Simulation summary

the Bi4AuPd(010) surface (space group P2_1/c) (13.6 Å thick film) was studied in r2SCAN+SOC, where its electron work function equals 4.1 eV. Within BEEF-vdW, the AlLaGe2(001) surface (space group Cmcm) (9.4 Å thick film) is found to have an electron work function of 3.8 eV.